Calculated properties

Within r2SCAN+U, a (201)-oriented surface of cavoite (CaV3O7) (outermost layer O (out of VO), subsurface O, CaO2, CaVO2, V (out of VO) and 2 O) is found to have a filled surface states above valence top of 0.39 eV, an empty surface states below conduction bottom of 0.43 eV and a tensile surface stress averaged over directions of 0.5 N/m. Within r2SCAN+U, a (20-21)-oriented surface of 2H-BaNiO3 (P63/mmc) (outermost layer a half layer of Ni, subsurface O) is found to have a theoretical gap at face of 0.00 eV. A (010)-oriented surface of Co2 Y3 (Pnnm) (outermost layer Y, subsurface Co, Y, Y and Co) was studied in r2SCAN, where its moment within spheres of topmost atoms (Co) equals 1.19 μB. The v_Se defect in ordered MgTe0.25Se0.75 (R3m) (3a position (0, 0, 0.55), optimal growth conditions for forming this defect) was studied in r2SCAN+rVV10 with HSE06 band edges (remark: further charges may be stable), where its formation energy with Fermi level in mid gap equals 1.71 eV.